| Crystal | Space group | Theory | EFG V_zz (Rb) [×10²¹ V/m²] | Electric field gradient asymmetry η at the rubidium nucleus | Magnitude of C_Q(Rb) [MHz] | Rb NQR frequency ν_NQR (highest line) [MHz] | EFG V_zz (At) [×10²¹ V/m²] | Electric field gradient asymmetry η at the astatine nucleus |
|---|---|---|---|---|---|---|---|---|
| RbAtCl4 | I4/mcm | r²SCAN+rVV10 | 1.11 | 0.00 | 3.58 | 1.79 | -417 | 0.00 |